Computed values

When the (130) surface of Ni4FeGd [Cmmm] is calculated with DFT (r2SCAN), the specific surface energy is 2.1 J/m2.
When the (10-12) surface of Zr5Sn3 [P63/mcm] is calculated with DFT (r2SCAN), the specific surface energy is 1.6 J/m2.